DFT results

Task: estimate the a collision-limit estimate on PBE0-D3(BJ) with Lindemann falloff result for the gas-phase reaction CH3CH2CH3 → CH3CHCH3 + H (remark: not checked against measurements).
Answer: upper bound on the rate constant as log10(k/s⁻¹), 300 °C, 100 Pa N₂ -18.1